Task: estimate the HSE06 under pressure (with r²SCAN+rVV10's cells and pressures) result for Cs<sub>2</sub>TlSbCl<sub>6</sub> in Fm-3m.
Answer: volume deformation potential a<sub>V</sub> of the HSE06 gap 6.57 eV and derivative of the minimum direct HSE06 bandgap with respect to ln V 6.57 eV